First-principles data

crystal & system & method & remark & result \\
\hline
the aqueous cleavage of the Si-N bond of Si(NH2)F2-N(SiH3)2 (a cluster model of silicon nitride) by HF with H3PO4 & 3 further explicit waters, etchant at 1 mol/L, its parts already together, associative path & LC-ωPBE-D3(BJ)/SMD//B3LYP-D4 & this method missed its lab check; no saddle was found, so a constrained structure stands in for it; in ωB97M-V/SMD it lies below a neighboring minimum, so is no barrier from that side & activation free energy from the separated reactants to the first transition state (Si–F bond formation) at 25 °C 21.9 kJ/mol \\
the aqueous cleavage of the Si-N bond of SiF3-N(SiH3)2 (a cluster model of silicon nitride) by F⁻ & 2 further explicit waters, etchant at 1 mol/L, associative path & r2SCAN-D4/SMD//B3LYP-D4 & this method missed its lab check; no saddle was found, so a constrained structure stands in for it & activation free energy from the separated reactants to the first transition state (Si–F bond formation) at 25 °C 28.0 kJ/mol \\
Si-Cl bond cleavage in Si(SiH3)3-Cl (cluster model of halogen-etched Si) by aqueous HF2⁻ & associative pathway, 2 additional explicit waters, etchant concentration 1 mol/L & ωB97M-V/C-PCM//B3LYP-D4 & this method missed its lab check; in ωB97M-V/SMD it lies below a neighboring minimum, so is no barrier from that side & activation free energy from the separated reactants to the first transition state (Si–F bond formation) at 25 °C 15.4 kJ/mol \\
Ge–N bond scission by HF(aq) in the GeF3-NH2 cluster model of an oxidized Ge nitride surface & associative pathway, 3 additional explicit waters, etchant concentration 1 mol/L & PBE0-D3(BJ)/SMD//B3LYP-D4 & this method missed its lab check; no saddle was found, so a constrained structure stands in for it & ΔG(separated reactants → TS1) for Ge-F formation with 2 H transfers at 25 °C 28.5 kJ/mol \\